At the PET-MAD-S 1.6 (machine-learned potential) level, YZrSb in P4/nmm (remark: without LO-TO splitting) shows a top optical phonon of 221 cm⁻¹.